{"formula": "a-SiO2 (4.1 OH/nm²)", "case": "MoCl5 adsorbed on a full inhibitor layer of 1,3-dimethylimidazol-2-ylidene (bound by IMe + H* → C5H9N2*; 0.7 per nm²), 1.45 nm² cell, gas at 10 Pa", "xc": "transition-state theory on r2SCAN+rVV10", "remark": "not checked against measurements; one patch of a glass that a learned potential made; the slab has a lower form; with estimated vibrations", "log10 of the equilibrium fractional coverage of the molecular (non-dissociated) precursor state at 400 °C, ignoring its reactions": 0.0}
{"formula": "clean Mo(110) surface", "case": "bis(cyclopentadienyl)dihydridomolybdenum adsorbed on a full inhibitor layer of bis(dimethylamino)dimethylsilane (bound by SiMe2(NMe2)2 → SiC6H17N2* + ½ H2; 2.0 per nm²), less one molecule per cell,, 1.54 nm² cell, gas at 10 Pa", "xc": "transition-state theory on r2SCAN+rVV10", "remark": "not checked against measurements; with estimated vibrations", "log10 of the equilibrium fractional coverage of the molecular (non-dissociated) precursor state at 250 °C, ignoring its reactions": 0.0}
{"formula": "bare Ru(0001)", "case": "RuO4 adsorbed on a full inhibitor layer of ethanethiol (bound by EtSH → C2H5S* + ½ H2; 6.3 per nm²), 1.57 nm² cell, gas at 10 Pa", "xc": "transition-state theory on r2SCAN+rVV10", "remark": "not checked against measurements; each molecule is taken to wait as the bound ion; it binds more strongly between the inhibitors; the adsorbed precursor is ionized, so this holds only at about one per cell; with estimated vibrations", "log10 of the equilibrium fractional coverage of the molecular (non-dissociated) precursor state at 250 °C, ignoring its reactions": 0.0}
{"formula": "a-HfO2 (6.7 OH/nm²)", "case": "H2 adsorbed on a full inhibitor layer of ethanol (bound by EtOH + OH* → C2H5O* + H2O; 5.9 per nm²), 1.19 nm² cell, gas at 10 Pa", "xc": "transition-state theory on rev-vdW-DF2//r2SCAN+rVV10", "remark": "r2SCAN+rVV10 missed its lab check on layers' densities and losses; one patch of a glass that a learned potential made; the reference surface relaxed to a lower form", "log10 of the equilibrium fractional coverage of the molecular (non-dissociated) precursor state at 250 °C, ignoring its reactions": -8.9}